DFT results

At the rMS-RPBEl level, rhombohedral ordered AlAs₀.₄Sb₀.₆ (R3m, #160) shows a direction-averaged hole mass m_h (harmonic mean) of 0.239 m_e.

At the vdW-DF2 level, monoclinic BaLi₂SeSiTe₃ (Cm, #8) shows a direction-averaged hole mass m_h (harmonic mean) of 0.704 m_e.

At the r2SCAN level, CsLiH2 (R3m) (remark: doubtful) shows a direction-averaged hole mass m_h (harmonic mean) of 0.959 m_e.

According to r2SCAN, Ag4Ti2SeSTe4 (Cm) has a direction-averaged hole mass m_h (harmonic mean) of 0.499 m_e and a largest normal-mode wavenumber at the simulation cell's Brillouin-zone center of 359.4 cm⁻¹.

At the r2SCAN level, triclinic Br₃CdCl₃RbSb (P1, #1) (remark: doubtful) shows a direction-averaged hole mass m_h (harmonic mean) of 3.814 m_e.

At the r2SCAN level, Ti2PtNiGe2 (R3m) shows a direction-averaged hole mass m_h (harmonic mean) of 0.925 m_e.

According to r²SCAN+D4, rhombohedral ordered ZnAl₀.₅Ga₁.₅O₄ (R-3m, #166) (remark: doubtful) has a direction-averaged hole mass m_h (harmonic mean) of 1.810 m_e.

At the MN12-L level, BaTa2O6 (P-31m) shows a direction-averaged hole mass m_h (harmonic mean) of 1.120 m_e.